Calculated properties

| Compound | Symmetry | Case | Method | Remark | Result |
|---|---|---|---|---|---|
| short-circuited TiN(111)/Hf$_{0.5}$Zr$_{0.5}$O$_{2}$(001)/TiN(111) capacitor with a polar Pca2_1 film and Ti-terminated electrodes | - | 8 cation planes thick, ordered alloy, rock-salt TiN strained to fit the film, abrupt single-domain model, polarization counted from cubic fluorite, with 1/2 O added for each outermost cation at its top interface, at the top electrode | PBEsol with a finer k-mesh on r2SCAN+rVV10 geometries | the same calculation in r2SCAN+rVV10 missed its lab check; electrons in the film probably pin an interface's barrier; includes any change in the interface's bonding | electron barrier change ΔΦ$_{n}$ upon polarization switching (away from the electrode minus toward it) 0.22 eV |
| the gas-phase dissociation BMe2(NC4H8)⁺ → BMe(NC4H8) + CH3⁺ | - | ligand: pyrrolidino | ωB97M-V//ωB97X-D3(BJ) | not checked against measurements | dissociation energy (T = 0 K) 6.05 eV |
| SiBrI$_{2}$* → SiBrI* + I* on the Si-terminated Mo$_{5}$Si$_{3}$(110) surface | - | - | rev-vdW-DF2 | not checked against measurements | reaction energy E$_{rxn}$, non-interacting separate adsorbates -0.93 eV |
| W | Pm-3n | Si migration by the interstitial mechanism | DFT (r2SCAN) | not checked against measurements | formation energy of the highest transition state for Si migration, referenced to bulk Si 5.53 eV |
| F_ad on the Al-terminated Al$_{3}$Ti(110) slab already carrying 10.7 C adatoms per nm² | - | A = 1.4 nm² | rev-vdW-DF2 | this method missed its lab check on clean surfaces; the surface itself rearranges; the layer rearranges into a lower form than its reference; the layer has a lower arrangement that the search missed; may include a further rebuilding of the surface | ΔE$_{ads}$ (negative for stable adsorption) -6.40 eV |
| polar Pca2₁ phase of Hf$_{0.5}$Zr$_{0.5}$O$_{2}$ with 3.12 cat.% Mg and 3.12 cat.% W | - | fully relaxed at zero stress, one Hf$_{15}$Zr$_{15}$MgWO$_{64}$ special quasirandom structure, uniform switching path that exchanges the polar and spacer layers | r2SCAN+rVV10 | not checked against measurements | energy difference between the reversed and initial states at fixed dopant positions -0.9 meV per formula unit; half of the polarisation reversal 2P_s along the c-axis 52.9 μC/cm² |
| slab of Si$_{0.5}$Ge$_{0.5}$(100) with OH and H bonded to the Si and Ge atoms of each dimer, respectively, on alternating sides of the row | - | etch step (*Ge)2(*GeH)Si(OH) + HF(g) + HF(g) → (*Ge)(*GeH)SiF(OH) + *GeH + HF(g) (HF breaking the Si-Ge back bond, with a second HF as the proton's relay), fourfold-coordinated Si, initially 1.66 Å from O and 2.39/2.39/2.46 Å from its Ge neighbors, 2.39 Å bond dissociates, 1.22 nm² simulation cell | rev-vdW-DF2//r2SCAN+rVV10 | not checked against measurements; a better way to the gas may need less; one random arrangement of the alloy | desorption energy of the gas-phase product 0.33 eV |
| dissociation of Ir(CH$_{2}$CHCH$_{2}$)(CO)$_{3}$* into Ir(CH$_{2}$CHCH$_{2}$)(CO)$_{2}$* and CO* on the Ir(211) surface precovered with CO at 7.7 nm⁻² | - | A = 1.82 nm² | harmonic transition-state theory on RPBE//rev-vdW-DF2 | may be too fast, as any rise to the separated fragments isn't counted | log10 of the reactive sticking probability at 300 °C, assuming no blocking by the layer -18.7 |
| a free-standing (001) film of 6 cation layers cut from monoclinic (P21/c) HfO2 | - | 2×1 cell, bare, doped with 2 Dy for Hf and 1 O vacancy per 53 Å² cell, dopants in the outermost cation layer | r2SCAN on r2SCAN+rVV10 geometries | the same calculation in r2SCAN+rVV10 missed its lab check | ΔE$_{seg}$(Dy) relative to the middle of the film, < 0 if favorable -1.011 eV per Dy |
| InGaZnO4 (R3m) with Ta on 4% of the In sites (4.9×10²⁰ cm⁻³) | - | crystal with Ga and Zn in separate layers, periodic array of neutral dopants, at the undoped r2SCAN lattice, no spin-orbit coupling | TASK on r2SCAN geometries | not checked against measurements | Ω$_{cell}$ × rms electron–dopant matrix element M$_{kk}$′ for k and k′ 0.50 Å⁻¹ apart at 0.80 eV from the band edge 31 eV Å³ |
| initially clean rutile SnO$_{2}$(110) with 3.1 adsorbed HBr molecules per nm² | - | removal of one surface atom as H2O(g), cell area 1.29 nm² | rev-vdW-DF2//r2SCAN+rVV10 | not checked against measurements; an upper bound; sensitive to the slab's thickness | minimum removal energy over the sites sampled, any ligands coming from the surface 2.01 eV |
| pristine molybdenum (110) substrate | - | Si atom (in C4H11NSi; bonded to 2 H and N, and to 3 Mo of the surface) of reacted SiH3(NEt2) (split into C4H11NSi (on Mo) and 2 × H (on Mo)), surface coverage 0.89 nm⁻² | r2SCAN on r2SCAN+rVV10 geometries | other products may be lower | net Bader charge of the silicon atom in the ground state 1.54 e; net Bader charge of the core-ionized silicon atom, core-hole charge included 0.75 e; Bader electrons gained by the adsorbate upon core-hole creation (overestimates the charge transfer) 1.02 |
| α-cristobalite SiO2(101) with 4.9 single silanols per nm² | - | band of the bend of OH bonded to Si (mixed with the Si-O stretch of OH bonded to Si; one mode per cell) at the reacting site before the step O-MoCl4* + SiH4 → O-MoHCl3* + SiH3Cl (earlier: MoCl5 binds at O-H and loses Cl as HCl), 1.6 nm² cell | r2SCAN+rVV10 | such values missed their lab check in r2SCAN+rVV10 | band position (harmonic approximation) 897 cm⁻¹ |
| bixbyite indium oxide | - | O$_{i}$-Mo$_{In}$ pair, charge 0, spin 1/2, on the In site with 6 O at a mean 2.19 Å, about C1 symmetry, nucleus: Mo with 7 O at 1.80 to 2.38 Å, part of the defect and with the most spin | DD-PBE0 on HSE06 geometries | transition-metal guests' couplings missed their lab check; the orbital term is left out, and may be large | ⁹⁵Mo Fermi-contact hyperfine constant 95.8 MHz; molybdenum-95 axial hyperfine coupling b (A∥ = a + 2b) 34.9 MHz |
| wurtzite GaN with As on 4.17% of the anion sites | - | stress-free, Ga48N46As2 cell, single domain | DFT (LDA) | not checked against measurements | elastic constant C$_{11}$ 346 GPa; elastic constant C$_{12}$ 131 GPa; elastic constant C$_{13}$ 95 GPa; elastic constant C$_{33}$ 389 GPa; elastic constant C$_{44}$ 91 GPa |
| amorphous InGaZnO_x (In/Ga/Zn molar ratio 1/3/6) | - | 42 Zn atoms, undefected host, quenched structure no. 6 | HSE06 on r2SCAN geometries | such values missed their lab check; a learned potential made the glass | mean absolute ⁶⁷Zn quadrupolar coupling constant C_Q over all sites 22.1 MHz; mean absolute value of C_Q (e²qQ/h) for ⁶⁷Zn in the 37 ZnO4 polyhedra 22.5 MHz; mean absolute value of C_Q (e²qQ/h) for ⁶⁷Zn in the 4 ZnO5 polyhedra 20.3 MHz |
| gaseous MnCp(CO)2(OH2) | - | name: aquadicarbonyl(cyclopentadienyl)manganese | G0W0@ωB97X-D3(BJ)//ωB97X-D3(BJ) | not checked against measurements | ionisation energy of occupied level 19, counted from the highest, degenerate levels grouped 20.0 eV; ionisation energy of occupied level 20, counted from the highest, degenerate levels grouped 22.5 eV; ionisation energy of occupied level 21, counted from the highest, degenerate levels grouped 27.0 eV; ionisation energy of occupied level 22, counted from the highest, degenerate levels grouped 33.5 eV |
| otherwise clean GaP(001)-2×4 with mixed dimers | - | reaction AsH3(g) + Cl* → AsH2* + HCl(g) (exchange with a surface group; the molecule's H atom bonds to the surface group's Cl atom, and the rest of the molecule stays on the surface) at a surface Ga atom, a neighbouring P bears H, 2.36 nm² cell | r2SCAN+rVV10 | its k-points omit Γ, so the gap may be too wide | pre-reaction HOMO level of the slab relative to E$_{vac}$ -5.22 eV; vacuum-referenced LUMO level of the slab prior to the reaction -3.76 eV; post-reaction HOMO level of the slab relative to E$_{vac}$ (any gaseous by-product removed) -5.01 eV; energy of the slab's lowest unoccupied state relative to the vacuum level after reaction and removal of any gas-phase product -3.56 eV |
| a shorted capacitor of tetragonal (P4mm) PbTiO3 (001) between RuO2-ended SrRuO3(001) electrodes | - | 17 cation planes thick, ending in PbO, cubic perovskite SrRuO3 strained to fit the film, abrupt single-domain model, with Ca in place of all the outermost cations at its top interface, polarized toward the top interface | r2SCAN+rVV10 | not checked against measurements; a band edge is near the Fermi level in r2SCAN+rVV10, so carriers may spill into the film | out-of-plane zero-field polarization of the structure at the film center 63.1 μC/cm² |
| isolated Zn atom on F–Si(111) with one F bonded to every outermost Si atom | - | - | rev-vdW-DF2 | the same calculation in r2SCAN+rVV10 missed its lab check on metal adatoms; an idealized termination | E$_{ads}$ (vs. isolated atom, negative = bound) -0.099 eV |
| TaN(10$\bar{1}$1) surface reaction Ta(CH$_{3}$O)$_{4}$(NH$_{3}$)* → Ta(CH$_{3}$O)$_{4}$(NH$_{2}$)* + H* (ε phase, N-terminated slab) | - | - | harmonic transition-state theory on optB88-vdW//rev-vdW-DF2 | the same calculation in rev-vdW-DF2 missed its lab check on barriers | log10(k$_{f}$/s⁻¹) at 200 °C 4.1; log10(k$_{f}$/s⁻¹) at 300 °C 5.7; log10(k$_{f}$/s⁻¹) at 400 °C 6.8 |
| bare tetragonal SrTiO3(001), SrO-ended | - | ordered monolayer of the alcohol C4H10O (R-OH → RO* + H*, R = butyl, H* on a surface anion), 3-molecule cell, 4.95 molecules/nm² | rev-vdW-DF2 | this kind of calculation missed its lab check; such changes were mostly too negative | coating-induced work function change Δφ from the vacuum level shift under flat-band conditions 1.83 eV |
| β-gallium oxide | - | V$_{O}$-S$_{O}$ pair, O sites with 3 Ga ligands, mean bond length 1.91 Å, and 4 Ga ligands, mean bond length 2.01 Å, net spin moment 1 μB when the charge is +3 and 0 μB when it is +2 | HISS | one charge is never the lowest (negative U); the same atoms are lower as another defect; the pair isn't bound at some charges; from an extrapolated curve; such barriers missed their lab check, and real ones can be far lower | classical electron capture barrier at charge +3 from the configuration coordinate diagram 1.31 eV |
| germanium | - | substitutional vanadium, at the measured lattice, charge -1, spin 1, about Td symmetry, nucleus: Ge with 4 Ge at 2.45 Å, 8.0 Å from the atom with the most spin, mean of 12 alike | DD-PBE0 on HSE06 geometries | the isotropic part lacks core polarization | isotropic ⁷³Ge hyperfine constant 0.52 MHz; ⁷³Ge dipolar hyperfine constant T (A∥ = a$_{iso}$ + 2T) 0.06 MHz |
| O$_{2}$ interstitial in amorphous In-Ga oxide with a cation ratio of In:Ga = 1:2 | - | - | HSE06 (relaxed in HSE06) | a learned potential made the glass; not checked against measurements; it may sooner change its charge at most sites; a lower hop is often missed; one hop doesn't show how mobile it is; the sites that gave a value needn't be typical | site-to-site standard deviation of the lowest activation energy for a single O$_{2}$ hop (sites beside voids, charge 0) 0.89 eV |
| amorphous InGaZnO_x (In/Ga/Zn molar ratio 1/2/1) | - | O atom (bonded to 1 In and 2 Ga; to 2 In and 2 Ga without the defect; 3.35 Å from the defect) at an O vacancy (charge +2; the missing O was bonded to 1 In and 2 Ga; nearest metals Ga at 2.1 Å, Ga at 2.3 Å, In at 3.2 Å, In at 3.4 Å and Ga at 3.5 Å) | DFT (r2SCAN) | not checked against measurements; a learned potential made the glass; the structure isn't a minimum in HSE06; includes a lasting rearrangement of the glass; without the cell's charged background, about 0.2 eV higher per unit of positive charge; with the core hole its sign may differ | initial-state chemical shift of the O 1s binding energy from its mean in the defect-free film 0.41 eV; initial-state O 1s core-level binding energy shift relative to the same atom in the defect-free structure -0.26 eV |
| tetragonal barium titanate | - | substitutional vanadium on the Ti site | hybrid DFT (HSE06) | the perfect host is probably unstable at 0 K | shortest V–O bond length, q = -2 2.10 Å; off-centre displacement of the V atom at charge -2 0.12 Å |
| Ru$_{2}$Al$_{3}$ | I4/mmm | structure type Os$_{2}$Al$_{3}$, tensile axis ∥ [110], other σ$_{ij}$ = 0 | DFT (r2SCAN) | this method missed its lab check; in r2SCAN an instability sets in before the peak | ideal tensile strength (ITS, first local maximum in true stress) 34.4 GPa; ideal strength to Young's modulus ratio 0.107 |
| theta-alumina | C2/m | Mg$_{Al}$-Mg$_{Al}$ pair, q = +1, S = 3/2, 4-fold and 6-fold coordinated Al sites with mean O–Al distances of 1.77 and 1.93 Å, approximate C1 symmetry | PBEsol on HSE06 geometries | - | total spin population on the Al atoms -0.03 electrons; total spin population on the Mg atoms -0.01 electrons; total spin population on the O atoms 3.04 electrons |
| gaseous SiF2I2 | - | - | ωB97X-D3(BJ) | - | dipole moment 1.18 D |
| anatase TiO$_{2}$(101) after fluorination to 10.3 F nm⁻² | - | reaction Ti(NH3)* + 4 F* → Ti vacancy + TiF4(NH3)(g) at a top Ti atom (originally bonded to 4 O and 2 F), cell area 1.16 nm² | r2SCAN+rVV10 | not checked against measurements | ΔE$_{des}$ of the etch product 3.47 eV |
| a parallel bilayer of CdCl2 on GaSe in AbbA BcA stacking | - | sites lettered from the bottom, anions in capitals, strained to a common lattice | DFT (LDA) | not checked against measurements | E$_{v}$ vs. top-surface vacuum level -5.905 eV; E$_{C}$ − E$_{vac}$,top -4.114 eV |